- wurtzite GaN (P63mc), Al on Ga's site next to interstitial F, charge 0, spin 1/2, about Cs symmetry, nucleus: Ga with 4 N at 1.94 to 1.95 Å, 1.94 Å from the atom with the most spin, mean of 2 alike: HSE06 (remark: this charge is never the stable one; the isotropic part lacks core polarization) smallest-magnitude principal value of the ⁶⁹Ga hyperfine tensor -61.7 MHz, ⁶⁹Ga A-tensor eigenvalue of intermediate magnitude -63.5 MHz, ⁶⁹Ga principal hyperfine coupling constant (largest in magnitude) -66.8 MHz